Relaxed structures from a DFT study of the reaction CCTBA → CO* + C11H10Co2O5* (dissociative adsorption) on bare Ru(0001)

They can include metastable forms and reference structures, such as a clean host or a free molecule. Learned potentials proposed many of the starting structures, and made any amorphous part.

A slab (C12Co2H10O6Ru64), relaxed in r2SCAN+rVV10 with the first 32 atoms held:
94
Lattice="10.788 0 0 -5.394 9.3427 0 0 0 27.5" pbc="T T F"
Ru 0 1.557 6
Ru 2.697 1.557 6
Ru 5.394 1.557 6
Ru 8.091 1.557 6
Ru -1.348 3.893 6
Ru 1.349 3.893 6
Ru 4.046 3.893 6
Ru 6.743 3.893 6
Ru -2.697 6.229 6
Ru 0 6.229 6
Ru 2.697 6.229 6
Ru 5.394 6.229 6
Ru -4.045 8.564 6
Ru -1.348 8.564 6
Ru 1.349 8.564 6
Ru 4.046 8.564 6
Ru 1.349 0.779 8.126
Ru 4.045 0.779 8.126
Ru 6.743 0.779 8.126
Ru 9.44 0.779 8.126
Ru 0 3.114 8.126
Ru 2.697 3.114 8.126
Ru 5.394 3.114 8.126
Ru 8.091 3.114 8.126
Ru -1.348 5.45 8.126
Ru 1.349 5.45 8.126
Ru 4.046 5.45 8.126
Ru 6.743 5.45 8.126
Ru -2.697 7.786 8.126
Ru 0 7.786 8.126
Ru 2.697 7.786 8.126
Ru 5.394 7.786 8.126
Ru -0.011 1.55 10.221
Ru 5.394 1.559 10.25
Ru 8.087 1.554 10.22
Ru -1.339 3.893 10.223
Ru 1.343 3.904 10.243
Ru 6.731 3.899 10.221
Ru -2.706 6.232 10.235
Ru 0.002 6.226 10.244
Ru 4.037 8.57 10.244
Ru 2.703 1.55 10.263
Ru 4.039 3.897 10.256
Ru 2.68 6.23 10.281
Ru 5.387 6.242 10.262
Ru -4.044 8.571 10.254
Ru -1.354 8.57 10.254
Ru 1.355 8.566 10.257
Ru 1.375 0.752 12.279
Ru 4.046 0.77 12.285
Ru 6.745 0.766 12.295
Ru -0.004 3.094 12.328
Ru 2.745 3.071 12.317
Ru 5.385 3.097 12.276
Ru 8.098 3.125 12.329
Ru 4.085 5.447 12.329
Ru -1.341 5.486 12.32
Ru 6.719 5.464 12.307
Ru -2.723 7.808 12.28
Ru -0.009 7.836 12.325
Ru 5.434 7.783 12.295
Ru 2.698 7.806 12.362
Ru 9.451 0.774 12.487
Ru 1.355 5.435 12.576
C 2.744 6.323 13.816
C 1.38 3.796 13.944
C 7.475 3.86 14.088
C -0.373 6.257 14.058
C 9.975 0.116 14.169
Co -0.251 4.471 14.407
O 2.329 3.194 14.459
O 6.656 4.651 14.498
O -0.285 7.407 14.472
Co 8.85 2.78 14.65
O 3.014 6.334 14.971
O 4.903 9.045 15.206
C 7.912 1.654 15.598
C -0.445 3.167 15.83
H -3.152 6.227 15.884
C -1.219 4.223 16.034
O 7.274 0.936 16.22
H 0.249 2.498 16.319
H -1.653 7.024 16.387
C -2.442 6.343 16.702
H 6.999 3.982 17.091
C -1.861 4.999 17.144
H -2.969 6.799 17.543
H 0.085 5.805 17.715
C 7.828 4.137 17.783
H 8.216 3.165 18.093
C -0.737 5.248 18.169
H -0.347 4.308 18.562
H 7.442 4.651 18.666
H -1.137 5.835 18.998

A slab (C12Co2H10O6Ru64), relaxed in r2SCAN+rVV10 with the first 32 atoms held:
94
Lattice="10.788 0 0 -5.394 9.3427 0 0 0 27.5" pbc="T T F"
Ru 0 1.557 6
Ru 2.697 1.557 6
Ru 5.394 1.557 6
Ru 8.091 1.557 6
Ru -1.348 3.893 6
Ru 1.349 3.893 6
Ru 4.046 3.893 6
Ru 6.743 3.893 6
Ru -2.697 6.229 6
Ru 0 6.229 6
Ru 2.697 6.229 6
Ru 5.394 6.229 6
Ru -4.045 8.564 6
Ru -1.348 8.564 6
Ru 1.349 8.564 6
Ru 4.046 8.564 6
Ru 1.349 0.779 8.126
Ru 4.045 0.779 8.126
Ru 6.743 0.779 8.126
Ru 9.44 0.779 8.126
Ru 0 3.114 8.126
Ru 2.697 3.114 8.126
Ru 5.394 3.114 8.126
Ru 8.091 3.114 8.126
Ru -1.348 5.45 8.126
Ru 1.349 5.45 8.126
Ru 4.046 5.45 8.126
Ru 6.743 5.45 8.126
Ru -2.697 7.786 8.126
Ru 0 7.786 8.126
Ru 2.697 7.786 8.126
Ru 5.394 7.786 8.126
Ru -0.006 1.557 10.224
Ru 5.404 1.563 10.245
Ru -1.368 3.886 10.246
Ru 6.755 3.881 10.249
Ru -2.704 6.231 10.221
Ru 0 6.225 10.249
Ru 5.383 6.24 10.24
Ru -4.04 8.568 10.24
Ru 4.048 8.552 10.243
Ru 2.698 1.553 10.252
Ru 8.085 1.578 10.252
Ru 1.344 3.898 10.25
Ru 4.039 3.896 10.251
Ru 2.682 6.223 10.278
Ru -1.356 8.572 10.252
Ru 1.348 8.562 10.251
Ru 1.362 0.748 12.27
Ru 9.45 0.745 12.286
Ru 4.048 0.786 12.277
Ru 6.706 0.798 12.287
Ru 0.03 3.096 12.316
Ru 2.742 3.076 12.323
Ru 5.389 3.079 12.285
Ru -1.349 5.492 12.324
Ru 4.068 5.459 12.332
Ru 6.714 5.481 12.281
Ru -2.721 7.816 12.27
Ru -0.011 7.849 12.317
Ru 2.714 7.804 12.33
Ru 5.422 7.803 12.269
Ru 1.337 5.447 12.579
Ru 8.08 3.105 12.678
C 2.767 6.265 13.807
C 1.259 3.674 13.964
C -0.237 6.296 13.993
C 8.865 1.865 14.311
C 7.446 4.447 14.311
O 9.212 0.712 14.434
Co -0.276 4.535 14.425
O 6.604 5.311 14.42
O -0.182 7.443 14.446
O 2.248 3.121 14.459
O 2.97 6.404 14.968
Co 8.589 3.393 15.22
C -0.384 3.488 16.032
H -2.02 7.208 15.982
C -1 4.643 16.246
H 0.281 2.756 16.464
C 7.51 2.827 16.472
H 0.487 6.898 16.67
H -3.25 6.212 16.777
C -2.281 6.697 16.91
O 6.786 2.434 17.267
C -1.214 5.676 17.306
C 0.139 6.366 17.554
H -2.379 7.449 17.695
H 0.9 5.638 17.839
H 0.025 7.086 18.368
H 8.17 4.473 18.472
C -1.649 4.958 18.594
H -0.916 4.208 18.893
H -1.741 5.691 19.399

A slab (C12Co2H10O6Ru64), relaxed in r2SCAN+rVV10 with the first 32 atoms held:
94
Lattice="10.788 0 0 -5.394 9.3427 0 0 0 27.5" pbc="T T F"
Ru 0 1.557 6
Ru 2.697 1.557 6
Ru 5.394 1.557 6
Ru 8.091 1.557 6
Ru -1.348 3.893 6
Ru 1.348 3.893 6
Ru 4.045 3.893 6
Ru 6.743 3.893 6
Ru -2.697 6.228 6
Ru 0 6.228 6
Ru 2.697 6.228 6
Ru 5.394 6.228 6
Ru -4.045 8.564 6
Ru -1.348 8.564 6
Ru 1.348 8.564 6
Ru 4.045 8.564 6
Ru 1.348 0.779 8.126
Ru 4.045 0.779 8.126
Ru 6.743 0.779 8.126
Ru 9.44 0.779 8.126
Ru 0 3.114 8.126
Ru 2.697 3.114 8.126
Ru 5.394 3.114 8.126
Ru 8.091 3.114 8.126
Ru -1.348 5.45 8.126
Ru 1.348 5.45 8.126
Ru 4.045 5.45 8.126
Ru 6.743 5.45 8.126
Ru -2.697 7.786 8.126
Ru 0 7.786 8.126
Ru 2.697 7.786 8.126
Ru 5.394 7.786 8.126
Ru -0.002 1.562 10.253
Ru 2.695 1.558 10.254
Ru 5.393 1.559 10.25
Ru 8.089 1.559 10.256
Ru -1.35 3.894 10.261
Ru 1.344 3.894 10.254
Ru 4.044 3.892 10.257
Ru 6.74 3.894 10.254
Ru -2.699 6.23 10.256
Ru -0.001 6.229 10.257
Ru 2.693 6.23 10.252
Ru 5.393 6.229 10.256
Ru -4.046 8.565 10.254
Ru -1.351 8.565 10.25
Ru 1.346 8.567 10.255
Ru 4.044 8.566 10.253
Ru 1.35 0.774 12.297
Ru 4.049 0.769 12.302
Ru 6.728 0.778 12.302
Ru 9.442 0.78 12.312
Ru 0.003 3.111 12.296
Ru 2.69 3.116 12.316
Ru 5.398 3.118 12.302
Ru 8.079 3.109 12.306
Ru -1.351 5.453 12.331
Ru 1.36 5.461 12.297
Ru 4.044 5.457 12.303
Ru 6.722 5.453 12.3
Ru -2.713 7.805 12.3
Ru 0.011 7.803 12.3
Ru 2.687 7.779 12.303
Ru 5.397 7.78 12.301
H -0.495 1.414 14.879
H 8.395 3.099 14.943
O -1.318 5.567 14.863
H 9.003 0.202 15.05
O 2.524 2.938 15.202
H 7.161 1.909 15.365
C 9.712 0.829 15.604
C -0.653 4.965 15.586
C 7.924 2.572 15.783
C 1.634 3.399 15.758
H 10.402 0.164 16.127
H 7.431 3.312 16.418
C 8.961 1.748 16.562
Co 0.348 4.137 16.74
H 7.502 0.255 17.113
O 2.18 0.385 17.298
C -0.899 2.69 17.271
C 1.134 5.573 17.464
C 8.228 0.899 17.614
C 1.558 1.215 17.773
O 1.598 6.506 17.928
H 8.926 0.262 18.158
C -0.904 3.696 18.157
H 7.696 1.529 18.33
Co 0.58 2.501 18.544
H -1.561 4.29 18.773
C 1.725 3.462 19.517
C -0.173 1.606 19.845
O 2.453 4.092 20.13
O 10.128 1.042 20.711

A slab (C12Co2H10O6Ru64), relaxed in r2SCAN+rVV10 with the first 32 atoms held:
94
Lattice="10.788 0 0 -5.394 9.3427 0 0 0 27.5" pbc="T T F"
Ru 0 1.557 6
Ru 2.697 1.557 6
Ru 5.394 1.557 6
Ru 8.091 1.557 6
Ru -1.348 3.893 6
Ru 1.349 3.893 6
Ru 4.046 3.893 6
Ru 6.743 3.893 6
Ru -2.697 6.229 6
Ru 0 6.229 6
Ru 2.697 6.229 6
Ru 5.394 6.229 6
Ru -4.045 8.564 6
Ru -1.348 8.564 6
Ru 1.349 8.564 6
Ru 4.046 8.564 6
Ru 1.349 0.779 8.126
Ru 4.045 0.779 8.126
Ru 6.743 0.779 8.126
Ru 9.44 0.779 8.126
Ru 0 3.114 8.126
Ru 2.697 3.114 8.126
Ru 5.394 3.114 8.126
Ru 8.091 3.114 8.126
Ru -1.348 5.45 8.126
Ru 1.349 5.45 8.126
Ru 4.046 5.45 8.126
Ru 6.743 5.45 8.126
Ru -2.697 7.786 8.126
Ru 0 7.786 8.126
Ru 2.697 7.786 8.126
Ru 5.394 7.786 8.126
Ru -0.019 1.567 10.24
Ru 2.704 1.563 10.249
Ru 5.38 1.567 10.248
Ru 8.09 1.55 10.244
Ru -1.353 3.9 10.239
Ru 6.73 3.896 10.244
Ru -2.703 6.225 10.241
Ru 0.019 6.237 10.225
Ru 2.69 6.218 10.236
Ru 5.395 6.221 10.249
Ru -4.049 8.567 10.244
Ru 1.336 8.562 10.24
Ru 4.04 8.577 10.236
Ru 1.342 3.891 10.258
Ru 4.054 3.888 10.272
Ru -1.339 8.573 10.271
Ru 1.295 0.81 12.294
Ru 6.753 0.806 12.295
Ru 9.439 0.789 12.268
Ru 0.009 3.124 12.267
Ru 5.351 3.146 12.299
Ru 8.098 3.091 12.303
Ru 2.707 3.157 12.295
Ru -1.322 5.443 12.332
Ru 1.344 5.43 12.289
Ru 4.017 5.408 12.288
Ru -2.689 7.807 12.317
Ru 5.364 7.807 12.298
Ru 4.003 0.796 12.449
Ru 6.711 5.466 12.429
Ru -0.021 7.784 12.421
Ru 2.717 7.759 12.391
C 2.661 0.317 13.98
C -2.242 4.56 14.015
C 6.465 6.695 14.047
C 0.279 9.101 13.984
C 2.851 7.641 14.257
O 6.554 0.497 14.427
Co -2.555 6.306 14.356
O 1.642 0.789 14.472
O 8.443 3.432 14.477
O 5.588 7.41 14.495
Co -1.388 8.557 14.632
H 1.005 5.825 14.999
H 0.102 4.338 15.331
O 2.925 7.571 15.404
C 0.588 5.198 15.794
C -1.46 6.654 15.831
C -2.544 7.407 15.894
C 4.234 0.244 16.033
H 1.415 4.835 16.408
C -0.398 5.995 16.648
H -3.292 7.826 16.55
H 0.873 7.761 16.827
O 4.33 0.949 16.925
H -1.706 4.288 17.031
C 0.34 7.06 17.47
C -1.143 5.033 17.595
H 1.075 6.574 18.115
H -0.358 7.617 18.099
H -0.411 4.514 18.218
H -1.83 5.577 18.244

A slab (C12Co2H10O6Ru64), relaxed in r2SCAN+rVV10 with the first 32 atoms held:
94
Lattice="10.788 0 0 -5.394 9.3427 0 0 0 27.5" pbc="T T F"
Ru 0 1.557 6
Ru 2.697 1.557 6
Ru 5.394 1.557 6
Ru 8.091 1.557 6
Ru -1.348 3.893 6
Ru 1.349 3.893 6
Ru 4.046 3.893 6
Ru 6.743 3.893 6
Ru -2.697 6.229 6
Ru 0 6.229 6
Ru 2.697 6.229 6
Ru 5.394 6.229 6
Ru -4.045 8.564 6
Ru -1.348 8.564 6
Ru 1.349 8.564 6
Ru 4.046 8.564 6
Ru 1.349 0.779 8.126
Ru 4.045 0.779 8.126
Ru 6.743 0.779 8.126
Ru 9.44 0.779 8.126
Ru 0 3.114 8.126
Ru 2.697 3.114 8.126
Ru 5.394 3.114 8.126
Ru 8.091 3.114 8.126
Ru -1.348 5.45 8.126
Ru 1.349 5.45 8.126
Ru 4.046 5.45 8.126
Ru 6.743 5.45 8.126
Ru -2.697 7.786 8.126
Ru 0 7.786 8.126
Ru 2.697 7.786 8.126
Ru 5.394 7.786 8.126
Ru 8.091 1.547 10.239
Ru -0.018 1.565 10.24
Ru 2.704 1.562 10.249
Ru 5.383 1.566 10.242
Ru -1.349 3.901 10.242
Ru 6.728 3.898 10.238
Ru -2.699 6.224 10.247
Ru 0.018 6.233 10.225
Ru 2.69 6.218 10.234
Ru 5.396 6.221 10.248
Ru -4.048 8.568 10.248
Ru 1.334 8.558 10.24
Ru 4.041 8.576 10.237
Ru 1.341 3.891 10.257
Ru 4.055 3.889 10.272
Ru -1.343 8.57 10.268
Ru 1.296 0.814 12.297
Ru 6.751 0.803 12.29
Ru 9.441 0.788 12.267
Ru 0.014 3.127 12.27
Ru 5.351 3.147 12.296
Ru 8.088 3.088 12.289
Ru 2.704 3.16 12.293
Ru 1.344 5.433 12.287
Ru 4.018 5.41 12.288
Ru -2.69 7.803 12.33
Ru 5.37 7.811 12.297
Ru 4 0.808 12.438
Ru -1.313 5.441 12.36
Ru 6.724 5.465 12.429
Ru -0.02 7.783 12.42
Ru 2.718 7.76 12.39
C 2.702 0.414 14.002
C -2.296 4.516 14.004
C 6.525 6.745 14.007
C 0.262 9.094 13.972
C 2.89 7.688 14.259
O 6.532 0.495 14.421
O 8.339 3.382 14.441
Co -2.521 6.263 14.407
O 1.677 0.878 14.487
O 5.649 7.446 14.488
Co -1.417 8.587 14.614
O 3.003 7.665 15.403
H 0.913 6.008 15.583
H -0.344 3.894 15.838
C -2.496 7.414 15.913
C -1.705 6.352 16.042
C 4.262 0.128 16.091
H -3.253 7.903 16.514
C 0.652 6.269 16.611
H 0.695 7.354 16.712
C -0.702 4.188 16.825
H -1.687 3.745 16.978
C -0.736 5.71 16.966
O 4.408 0.721 17.058
H 1.396 5.831 17.281
H -0.016 3.777 17.569
C -1.111 6.111 18.402
H -1.099 7.196 18.519
H -2.105 5.744 18.665
H -0.391 5.68 19.1

A slab (C12Co2H10O6Ru64), relaxed in r2SCAN+rVV10 with the first 32 atoms held:
94
Lattice="10.788 0 0 -5.394 9.3427 0 0 0 27.5" pbc="T T F"
Ru 0 1.557 6
Ru 2.697 1.557 6
Ru 5.394 1.557 6
Ru 8.091 1.557 6
Ru -1.348 3.893 6
Ru 1.348 3.893 6
Ru 4.045 3.893 6
Ru 6.743 3.893 6
Ru -2.697 6.228 6
Ru 0 6.228 6
Ru 2.697 6.228 6
Ru 5.394 6.228 6
Ru -4.045 8.564 6
Ru -1.348 8.564 6
Ru 1.348 8.564 6
Ru 4.045 8.564 6
Ru 1.348 0.779 8.126
Ru 4.045 0.779 8.126
Ru 6.743 0.779 8.126
Ru 9.44 0.779 8.126
Ru 0 3.114 8.126
Ru 2.697 3.114 8.126
Ru 5.394 3.114 8.126
Ru 8.091 3.114 8.126
Ru -1.348 5.45 8.126
Ru 1.348 5.45 8.126
Ru 4.045 5.45 8.126
Ru 6.743 5.45 8.126
Ru -2.697 7.786 8.126
Ru 0 7.786 8.126
Ru 2.697 7.786 8.126
Ru 5.394 7.786 8.126
Ru 2.692 1.549 10.236
Ru 0 1.564 10.239
Ru 8.083 1.561 10.24
Ru -1.352 3.89 10.247
Ru 1.354 3.891 10.233
Ru 4.049 3.903 10.24
Ru -2.709 6.231 10.248
Ru 2.684 6.222 10.245
Ru -4.067 8.564 10.243
Ru 1.343 8.572 10.248
Ru 4.039 8.564 10.247
Ru 5.394 1.557 10.259
Ru 6.753 3.883 10.264
Ru 0.006 6.242 10.255
Ru 5.385 6.241 10.251
Ru -1.338 8.564 10.258
Ru 1.347 0.775 12.268
Ru 4.072 0.784 12.292
Ru 6.707 0.804 12.292
Ru 9.443 0.758 12.309
Ru 0.01 3.1 12.347
Ru 5.405 3.086 12.289
Ru 4.047 5.449 12.275
Ru -1.341 5.475 12.307
Ru 6.689 5.465 12.315
Ru -2.747 7.814 12.303
Ru 2.718 7.79 12.304
Ru 5.394 7.796 12.263
Ru 2.711 3.093 12.397
Ru 8.063 3.135 12.424
Ru 1.321 5.421 12.402
Ru -0.026 7.814 12.421
C 1.826 6.481 14.002
C -1.29 7.436 13.981
C -0.922 2.262 14.059
C 3.347 2.627 14.107
C 7.746 4.308 14.055
Co -1.241 4.026 14.365
O 2.803 7.1 14.421
O 9.721 1.129 14.485
O 6.815 4.959 14.503
O -2.313 7.897 14.475
Co 0.016 6.244 14.6
O 3.728 2.352 15.17
H 1.204 2.186 15.789
H 2.483 4.501 15.824
C -1.331 5.259 15.792
C -0.247 4.515 15.912
C 0.386 7.324 15.929
H -2.136 5.751 16.317
C 0.811 2.44 16.772
C 2.081 4.601 16.831
O 0.588 8.063 16.776
H -0.16 1.957 16.887
C 0.694 3.957 16.944
H 2.052 5.661 17.085
H 1.494 2.041 17.525
H 2.764 4.102 17.522
C 0.095 4.274 18.324
H -0.892 3.821 18.434
H 0.002 5.352 18.473
H 0.746 3.875 19.105
